First-principles data

crystal  space group  system  method  remark  result
Si (Fd-3m) with Se on 0.781% of the Si sites (3.9×10²⁰ cm⁻³)  -  periodic array of neutral dopants, at the undoped r2SCAN lattice, no spin-orbit coupling  LAK on r²SCAN geometries  not checked against measurements; its carriers are neither clearly free nor bound  calculated mean energy of the impurity band in the gap (above the valence band edge) 1.01 eV; calculated bottom of the impurity band in the gap (above the valence band edge) 0.71 eV; calculated top of the impurity band in the gap (above the valence band edge) 1.11 eV; filling of the impurity band in the gap 96 %; share on Se of the impurity band in the gap 14 %; share on Se's neighbors of the impurity band in the gap 37 %
a-In–Ga–Zn–O with cation ratio In:Ga:Zn = 2:1:3  -  Zn atom (bonded to 5 O; 3.33 Å from the defect) at an O vacancy (charge 0; the missing O was bonded to 1 In, 1 Ga and 2 Zn; nearest metals Zn at 1.6 Å, Zn at 1.6 Å, In at 2.0 Å, Ga at 2.3 Å and Zn at 3.3 Å)  DFT-r2SCAN  not checked against measurements; a learned potential made the glass; with the core hole its sign may differ  initial-state Zn 1s binding-energy shift (relative to its element's mean in the defect-free film) 0.00 eV; initial-state Zn 1s binding-energy shift (relative to the same atom without the defect) 0.11 eV
cubic Al3Sc (scandium trialuminide)  Pm-3m, No. 221  Zr diffusion by exchange with a vacancy, starting from Zr on Al's site and a vacancy of Al, whose lowest pair has Zr moved to Sc's site  DFT-r2SCAN  not checked against measurements; the host rearranges differently round the pair and the lone vacancy  solute-vacancy binding energy (positive if they attract) 0.61 eV
clean m-HfO2(-111)  -  C atom (in C3H7O; bonded to 3 H and C; one of 2 alike) of the adsorbed product of the step Ti(OiPr)4 → Ti(OiPr)3* + OiPr*, coverage 0.76 per nm²  r²SCAN ΔSCF on r²SCAN+rVV10 geometries  its lab check passed, but had no case like this; the product may have lower forms  core-level C 1s binding energy (from the vacuum level of the adsorbate-free surface, calibrated to one measured line) 289.56 eV
hydroxyl-terminated β-Ga2O3(010), 5.8 terminal OH and 5.8 bridging OH per nm²  -  reaction O-InEt2* + H2O → O-InEt(OH)* + C2H6 (co-reactant's ligand exchange; following O-H* + InEt3 → O-InEt2* + C2H6; the grafted In is bonded to one O and two OH of the surface), 1.37 nm² cell  r²SCAN+rVV10  the saddle covers only a later part of the step  zero-point correction to the activation barrier (from the adsorbed state) -0.14 eV; zero-point correction to the transition-state energy (relative to the separated reactants) 0.00 eV
Si(100)-(2×1) with H-saturated dimers (1 H on each dimer Si)  -  one impact of a neutral 25 eV Kr atom, incident along the normal, aimed at a point 0.1 Å from the highest Si atom, on a line that passes 0.58 Å from H 1.4 Å above the top and 0.10 Å from Si at the top, slab at 0 K, depths below the host's highest atom, negative above it  r²SCAN molecular dynamics  one trajectory, not a mean  kinetic energy of the slab (at 1.3 fs) 0.00 eV; kinetic energy of the slab (at 9.8 fs) 0.00 eV; kinetic energy of the slab (at 18.5 fs) 0.12 eV; kinetic energy of the slab (at 26.9 fs) 1.07 eV; kinetic energy of the slab (at 36.6 fs) 0.91 eV; kinetic energy of the slab (at 46.7 fs) 5.24 eV
amorphous SiO2 of low density  -  reaction Si-O + HCl → Si-Cl + H-O of one molecule with one Si-O bond, lowest found in a search over such bonds  r²SCAN on r²SCAN+rVV10 geometries  barely checked against measurements; the glass is a bond-switching model; probably about 0.2 eV too low, to judge by coupled cluster on molecules; the attacked bond doesn't fully break  transition-state energy (relative to the free gas and the empty glass) 0.80 eV
V_O near the Al2O3/Si(001) interface  -  6.7 Å into the amorphous Al2O3 from interface 1, the upper (001) face of Si against Al2O3, total charge +1, reaction: H in the O vacancy → the vacancy + H on a nearby anion  HSE06 + transition-state theory with a kT/h prefactor  one path at one site in one model; not checked against measurements  log10 of the zero-point-corrected forward rate per second (at 125 °C) -15.2; log10 of the zero-point-corrected forward rate per second (at 400 °C) -3.5; log10 of the zero-point-corrected reverse rate per second (at 125 °C) 10.3; log10 of the zero-point-corrected reverse rate per second (at 400 °C) 11.6
V_O close to the interface in SiO2/Si(001) model 3  -  0.9 Å into the Si from interface 1, total charge 0, reaction: Si-Si + H2 → Si-H + H-Si  HISS + transition-state theory with a kT/h prefactor  one path at one site in one model; not checked against measurements  log10 of the zero-point-corrected forward rate per second (at 125 °C) -6.8; log10 of the zero-point-corrected forward rate per second (at 400 °C) 1.5; log10 of the zero-point-corrected reverse rate per second (at 125 °C) -15.4; log10 of the zero-point-corrected reverse rate per second (at 400 °C) -3.6
In2O3 in the amorphous phase  -  In atom (bonded to 6 O at 2.05 to 2.43 Å), defect-free, quenched sample 7  LAK on r²SCAN geometries  such values missed their lab check, which had only other elements; a learned potential made the glass  quadrupole coupling C_Q of ¹¹⁵In -311 MHz
AlN (aluminum nitride)  -  Cr on the Al site (Cr_Al), charge +1, spin 1, about C3v symmetry, nucleus: Al with 4 N at 1.88 to 1.93 Å, 3.11 Å from the atom with the most spin, mean of 3 alike  PBEsol on HSE06 geometries  -  quadrupole coupling eQVzz/h of ²⁷Al 3.60 MHz; net spin on the atom (in its Voronoi cell) 0.007 electrons
bare a-Al2O3 surface  -  intact adsorbed EtOH, coverage 0.90 per nm²  r²SCAN on r²SCAN+rVV10 geometries  one small patch, and a learned potential made the glass; at best metastable, as a reacted form is lower  shift of the vacuum level by the adsorbate (relative to the adsorbate-free surface) -1.08 eV
amorphous indium-gallium oxide (1:5 In:Ga)  -  O atom (bonded to 1 In and 2 Ga; 3.78 Å from the defect) at interstitial H (charge -1; as H on metal; nearest metals Ga at 1.5 Å, Ga at 2.6 Å, Ga at 2.7 Å, In at 2.8 Å and Ga at 3.1 Å)  LAK on r²SCAN geometries  such values missed their lab check; a learned potential made the glass; usually not the lowest form at this charge; includes a lasting rearrangement of the glass  quadrupole coupling C_Q of ¹⁷O 4.54 MHz
free-standing 2H-MoTe2 ML with Hf at one Mo site and an H atom adsorbed beside it  -  -  DFT-HSE06  -  most stable charge with Fermi level in mid gap -1 e; highest stable charge 0.00 e; lowest stable charge -1 e
chlorine interstitial (Cl_i) in amorphous Ga-Zn oxide with Ga:Zn = 1:1  -  mean over sites  DFT-r2SCAN  a learned potential made the glass; not checked against measurements; a lower hop is often missed; one hop doesn't show how mobile it is  lowest single-hop barrier (charge -1, Cl moves to another place) 1.30 eV
surface step cyclo-CCCH2CHCHCHCHCH2* → cyclo-CCCH2CHCHCHCHCH* + H* on θ-CuAl2(101) (Al/Cu termination)  -  -  harmonic transition-state theory on optB88-vdW//rev-vdW-DF2  the same calculation in rev-vdW-DF2 missed its lab check on barriers  log10 of the forward rate constant in s⁻¹ (200 °C) 3.1; log10 of the forward rate constant in s⁻¹ (300 °C) 5.0; log10 of the forward rate constant in s⁻¹ (400 °C) 6.4; log10 of the backward rate constant in s⁻¹ (300 °C, per site at unit coverages) 1.7
an extra Rh atom in amorphous CaMgSi2O6  -  charge +2, Fermi level at mid-gap, mean over cells' lowest sites  DFT-r2SCAN  not checked against measurements; a learned potential made the glass  solution energy (against bulk Rh) 3.09 eV; solution energy (against a free Rh atom) -2.32 eV
silicon and cerium co-doped ZrO2, monoclinic P21/c polymorph, 3.12% and 3.12% of cation sites respectively  -  stress-free, one quasi-random Zr30SiCeO64 cell  DFT (LDA)  -  mean static permittivity (at fixed strain) 19.3; lowest principal static permittivity (at fixed strain) 16.4; middle principal static permittivity (at fixed strain) 19.7; highest principal static permittivity (at fixed strain) 21.7
reaction Rh(CH2CHCHCH2)(Cp)* → Rh(CH2CHCCH2)(Cp)* + H* on Rh(111) precovered with 10.2 O per nm²  -  1.57 nm² cell  r²SCAN+rVV10//rev-vdW-DF2  the same calculation in rev-vdW-DF2 missed its lab check on clean surfaces' barriers; an adsorbate's ring lies on the surface, and has nearly left its metal; the slab's lower magnetic state isn't used  activation barrier from the adsorbed reactant 1.68 eV
a free-standing (210) film of 8 cation layers cut from antipolar orthorhombic (Pbca) ZrO2  -  indexed on a 10.1 × 5.3 × 5.1 Å cell, with 6 H2O taken up on each face per 74 Å² cell  r²SCAN+rVV10  not checked against measurements; sensitive to the arrangement of H; the k-mesh can miss a band edge  electron affinity (from the bulk band edge, mean of both faces) 2.06 eV
argutite (germanium dioxide)  -  Rh on the Ge site (Rh_Ge), charge 0, spin 1/2, about D2h symmetry  r²SCAN on HSE06 geometries  -  net spin on all the Ge atoms -0.01 electrons; net spin on all the O atoms 0.39 electrons; net spin on all the Rh atoms 0.62 electrons
a 3-atom Zn cluster on TiN(111), with a full layer of F in the places of the next N  -  lowest flat-lying form  r²SCAN+rVV10  an idealized termination  shortest Zn-Zn distance within the cluster 2.69 Å; shortest distance to a surface F atom 3.24 Å; net Bader charge on the cluster 0.10 e; net Hirshfeld spin moment on the cluster 0.0 μB; adhesion energy against the free cluster frozen in this shape (positive if bound) 0.40 eV
SiH2I2 + SiCl4 → SiHClI2 + SiHCl3 (gas-phase ligand exchange)  -  -  r²SCAN-D4//ωB97X-D3(BJ)  not checked against measurements  activation enthalpy at 298 K (from separated reactants, singlet path) 166.3 kJ/mol
a Ge dangling bond (backed by three Ge) near the interface of GeO2 on Ge(111)  -  1.0 Å into the Ge from interface 1, total charge 0, reaction: Ge• + H2 → Ge-H + H  LC-ωPBE  one path at one site in one model; the released atom ends up bonded, not free; may include a change elsewhere in the stack; not checked against measurements  reverse barrier 1.62 eV
GaP (gallium phosphide)  -  complex of Si on the Ga site and the Ga vacancy (Si_Ga–V_Ga), charge 0, spin 1, about Cs symmetry, nucleus: P with 4 Ga at 2.36 to 2.38 Å, 3.85 Å from the atom with the most spin, mean of 2 alike  DFT-HSE06  the isotropic part lacks core polarization  principal ³¹P hyperfine value (smallest in size) 8.77 MHz; principal ³¹P hyperfine value (middle in size) 9.16 MHz; principal ³¹P hyperfine value (largest in size) 35.1 MHz
first transition state (TS1) along the pathway by which HF breaks the W–O bond of WO2(OH)-OWO2OH (a cluster representing WO3) in water  -  6 further explicit waters, etchant at 1 mol/L, a path on which the metal first binds the new group; at this point: W-F forms and H transfer  ωB97M-V/SMD//B3LYP-D4  -  W-O Wiberg bond order (bond to the leaving group) 0.84; intrinsic atomic orbital charge on the central W 2.08 e; intrinsic atomic orbital charge on the leaving O -0.82 e; W-F Wiberg bond order (forming bond) 0.05
interstitial W atom in a-SiC:H with 42% H  -  charge +3, mean over cells' lowest sites  DFT-r2SCAN  the glass is a bond-switching model; charge or spin leaves the guest in some cells  net spin moment 1 μB
orthorhombic HfSi2 (hafnium disilicide)  Cmcm, No. 63  freestanding 3.89-nm-thick (010)-oriented thin film, 26 atomic layers, both faces Si-terminated and cut 2.10 Å above the next Hf layer  DFT-r2SCAN  -  relaxed interlayer spacing (layers 1 and 2 from the top) 2.211 Å; relaxed interlayer spacing (layers 2 and 3 from the top) 0.604 Å; relaxed interlayer spacing (layers 3 and 4 from the top) 1.607 Å
amorphous indium-gallium oxide (1:1 In:Ga)  -  O atom (bonded to 1 In and 3 Ga; 3.34 Å from the defect) at interstitial H (charge +1; as a hydroxyl; nearest metals Ga at 2.4 Å, Ga at 2.5 Å, In at 2.6 Å, In at 2.6 Å and In at 2.7 Å)  DFT-r2SCAN  such values missed their lab check; a learned potential made the glass  quadrupole coupling C_Q of ¹⁷O 1.68 MHz; field-gradient asymmetry η 0.47
solid C7H20BNOSi (SMILES [BH3-][N+]1([Si](C)(C)C)CCOCC1)  -  molecular crystal, space group P21/c, 4 formula units per primitive cell  rev-vdW-DF2  -  mean B-N bond length 1.624 Å; mean Si-C bond length 1.872 Å; mean Si-N bond length 1.862 Å; shortest intermolecular B-H contact 2.58 Å; shortest intermolecular H-H contact 2.11 Å; shortest intermolecular O-H contact 2.42 Å
β-Si3N4(0001) functionalized with NH2 at 6.0/nm² and NH at 6.0/nm²  -  gain peak (mostly the symmetric N-H stretch of weakly hydrogen-bonded NH2 bonded to Si; the higher in wavenumber of 2 such) in the infrared difference spectrum (after less before, reacting groups only, field normal to the surface, 20 cm-1 line width) of the step N-H* + Mo(NtBu)2(NMe2)2 → N-Mo(NtBu)2(NMe2)* + HNMe2, 1.5 nm² cell  r²SCAN+rVV10  not checked against measurements; the product may have lower forms  infrared intensity gained (per cell, as that of one line of the same height) 12 km/mol
cluster of 6 Bi atoms on a WS2 monolayer  -  unreacted with the surface  rev-vdW-DF2  the same calculation in r2SCAN+rVV10 missed its lab check  energy of the heaped or upright form less the flat-lying form -1.91 eV